Calculated properties

- Bi2SeS (R3m): GAM cell volume per atom 29.2 Å³/atom
- rhombohedral BiCrO<sub>3</sub> (R3c): r²SCAN calculated density 8.620 g cm⁻³, average nearest-neighbor distance ⟨d<sub>NN</sub>⟩ 2.048 Å, lattice constant a 5.515 Å, cell length c 13.56 Å, average of the 6 shortest interatomic distances from the Cr site 1.991 Å; vs measured: BiCrO3 (perovskite, C2/c): density = 8.715 g/cm³ (from unit-cell volume)
- monoclinic ordered Mg<sub>1.5</sub>Zn<sub>0.5</sub>GeO<sub>3</sub> (Pm): LDA hole effective mass (harmonic mean over directions) 2.370 m_0
- rhombohedral CaZn<sub>2</sub>Si (R-3m): PET-MAD-S 1.6 (machine-learned potential) Hill shear modulus 34.10 GPa, Young's modulus E in the Hill approximation 83.97 GPa, C11 132.8 GPa, C12 35.49 GPa, C13 20.02 GPa, C33 74.71 GPa
- rhombohedral MgFeF<sub>6</sub> (R-3): r2SCAN+rVV10 (remark: doubtful: the average over energy may be far from the value at the Fermi level itself, and can even change the other way) density of states within about 0.2 eV of the Fermi energy 0.637 states/eV per atom
- tetragonal Zr<sub>3</sub>Sc<sub>3</sub>Ru<sub>2</sub>Pd<sub>4</sub> (I4/mmm): GGA-PBEsol C33 199.9 GPa, C44 55.39 GPa, VRH Poisson's ratio 0.347, isotropic aggregate V<sub>P</sub> 5.148 km/s, polycrystalline transverse sound velocity 2.494 km/s, θ<sub>D</sub> from elastic constants 322.6 K
- monoclinic Au<sub>3</sub>CoNi<sub>2</sub>O<sub>6</sub> (C2/m): GAM (remark: not the ground state) calculated electronic band gap 0.00 eV
- Ga4AsP2Sb (I-4): GGA-PBEsol (remark: doubtful) average electronic part of the relative permittivity 13.46, n<sub>avg</sub> (long-wavelength limit, mean over directions) 3.669